Computed values

Q: What does Quantum ESPRESSO (PBE) give for a 20-micron 4H-BN layer with 4E15/cm³ doping (remark: an upper limit)?
A: The decimal logarithm of the current density due to tunnelling at breakdown is -20 A/cm².

Q: What does r²SCAN+rVV10 give for the monoclinic CoIrCl6 (11-1) surface (C2/c, No. 15) (non-spin-polarized)?
A: The surface energy γ is 0.39 J m-2.